Zr5VSb2 (I4/mcm)
functional: r²SCAN
G: 52.3 GPa
tensile modulus: 135 GPa
ν: 0.29
crystal density: 7.16 g/cm³
hydrostatic bulk modulus: 104 GPa
universal anisotropic index: 0.98

tetragonal Li2NaSe4Ta (P-42m, tetragonal)
functional: r2SCAN+rVV10
G: 3.5 GPa
tensile modulus: 9.5 GPa
ν: 0.34
crystal density: 3.27 g/cm³
hydrostatic bulk modulus: 9.8 GPa
universal anisotropic index: 15